Simulation summary

ordered Zr0.125Hf0.875Si (Pmmm, #47) (at 16 GPa) was studied in r²SCAN, where its unit cell dimension a equals 3.794 Å, its lattice parameter b equals 7.568 Å, its c-axis length equals 8.690 Å, its volumetric mass density equals 10.42 g/cc, its avg. NN distance rNN equals 2.677 Å and its shortest Zr nearest-neighbour distance equals 2.688 Å.
Within LDA, Cd3In2GeO8 (Cm, #8) (-3% uniaxial strain along [100]) is found to have a unit cell dimension a of 17.45 Å, a lattice parameter b of 3.382 Å, a c-axis length of 6.234 Å, a volumetric mass density of 6.966 g/cc, an avg. NN distance rNN of 2.013 Å and a shortest O nearest-neighbour distance of 1.769 Å.
Within PBEsol, Mg3ZnO4 (R-3m) (at 6 GPa) is found to have a unit cell dimension a of 2.958 Å, a c-axis length of 28.90 Å, a volumetric mass density of 4.601 g/cc, an avg. NN distance rNN of 2.082 Å, a shortest Mg nearest-neighbour distance of 2.071 Å and a longest Mg–neighbour distance in the first coordination sphere of 2.087 Å.
Hf3ZrN2 (Amm2) (-1.2% uniaxial strain along [001]) was studied in PBEsol, where its unit cell dimension a equals 3.243 Å, its lattice parameter b equals 7.495 Å, its c-axis length equals 7.454 Å, its volumetric mass density equals 12.00 g/cc, its avg. NN distance rNN equals 2.204 Å and its shortest Hf nearest-neighbour distance equals 2.188 Å.
In2HfZrSi2 (P-3m1, #164) (at 6 GPa) was studied in PBE, where its unit cell dimension a equals 4.721 Å, its c-axis length equals 5.738 Å, its volumetric mass density equals 8.329 g/cc, its avg. NN distance rNN equals 2.774 Å, its shortest Si nearest-neighbour distance equals 2.726 Å and its longest Si–neighbour distance in the first coordination sphere equals 3.097 Å.
Within PBEsol, TiNiSi4 (P2/c, #13) (at 2.5 GPa) is found to have a unit cell dimension a of 5.688 Å, a lattice parameter b of 4.521 Å, a c-axis length of 5.990 Å, a volumetric mass density of 4.722 g/cc, an avg. NN distance rNN of 2.412 Å and a shortest Ti nearest-neighbour distance of 2.560 Å.
Within PBE+D3(BJ), BiSb3Se2Te4 (Cm) (+2.25% uniaxial strain along [010]) is found to have a unit cell dimension a of 19.58 Å, a lattice parameter b of 4.313 Å, a c-axis length of 7.264 Å, a volumetric mass density of 6.794 g/cc, an avg. NN distance rNN of 2.961 Å and a shortest Sb nearest-neighbour distance of 2.794 Å.
ScCo4Al8 (I4/mmm) (+0.8% biaxial strain in the (110) plane) was studied in PBEsol, where its unit cell dimension a equals 8.381 Å, its c-axis length equals 5.068 Å, its volumetric mass density equals 4.633 g/cc, its avg. NN distance rNN equals 2.509 Å, its shortest Sc nearest-neighbour distance equals 2.797 Å and its longest Sc–neighbour distance in the first coordination sphere equals 3.240 Å.